Computed values

Na₂AgMnF₈ (Cmmm, No. 65) was studied in r2SCAN+U, where its shortest Mn–F bond length equals 1.80 Å, its shortest Ag–F bond length equals 2.00 Å and its shortest Na–F bond length equals 2.22 Å.

Within r²SCAN, L12 HfIr₃ is found to have a shortest Hf–Ir bond length of 2.79 Å.

Within r²SCAN, NiTi₂S₄ (Fd-3m, No. 227) is found to have a shortest Ni–S bond length of 2.17 Å and a shortest Ti–S bond length of 2.44 Å.

Within r2SCAN+rVV10, Sr2BiH (P4/nmm) is found to have a shortest Sr–H bond length of 2.48 Å and a shortest Bi–H bond length of 3.34 Å.

Within r²SCAN, MgIrCuZn (F-43m, No. 216) is found to have a shortest Ir–Zn bond length of 2.62 Å, a shortest Mg–Cu bond length of 2.62 Å and a shortest Mg–Ir bond length of 2.62 Å.

MgZrCu (I4mm, No. 107) was studied in r²SCAN, where its shortest Mg–Cu bond length equals 2.74 Å and its shortest Zr–Cu bond length equals 2.79 Å.

Pd₂Pt₅Bi (Pbam, No. 55) was studied in r²SCAN, where its shortest Pd–Pt bond length equals 2.77 Å, its minimum Pt–Pt interatomic distance equals 2.79 Å and its shortest Pd–Bi bond length equals 2.80 Å.

Within r2SCAN+rVV10, C₁₈H₃₂CdN₆O₈ (C2, No. 5) is found to have a shortest N–H bond length of 1.01 Å, a shortest H–C bond length of 1.09 Å, a shortest C–O bond length of 1.23 Å and a shortest Cd–O bond length of 2.24 Å.

Within r²SCAN, Ba₂In₂O₅ (barium indate) (C2/m, No. 12) is found to have a shortest In–O bond length of 2.04 Å and a shortest Ba–O bond length of 2.59 Å.

Within r²SCAN, Sr₂NiAsN (P4/mmm, No. 123) is found to have a shortest Ni–N bond length of 1.75 Å, a shortest Sr–N bond length of 2.74 Å and a shortest Sr–As bond length of 3.25 Å.

Within r²SCAN, Co₃Pd (P6₃/mmc, No. 194) is found to have a minimum Co–Co interatomic distance of 2.43 Å and a shortest Co–Pd bond length of 2.59 Å.

Ba4SrAg (P21/m) was studied in r²SCAN, where its shortest Ba–Ag bond length equals 3.41 Å and its shortest Ba–Sr bond length equals 4.10 Å.

Within r²SCAN, Na3Y(BO3)2 (P21/c) is found to have a shortest B–O bond length of 1.37 Å, a shortest Y–O bond length of 2.24 Å and a shortest Na–O bond length of 2.27 Å.

half-Heusler ScPdBi was studied in r²SCAN, where its shortest Pd–Bi bond length equals 2.80 Å and its shortest Sc–Pd bond length equals 2.80 Å.

Nb₃Mn₃Ge₂Si (P-62m, No. 189) was studied in r²SCAN, where its shortest Mn–Si bond length equals 2.41 Å, its shortest Mn–Ge bond length equals 2.55 Å and its shortest Nb–Si bond length equals 2.69 Å.

Within r2SCAN+rVV10, NiV₂S₆ (C2/m, No. 12) is found to have a shortest Ni–S bond length of 2.17 Å and a shortest V–S bond length of 2.35 Å.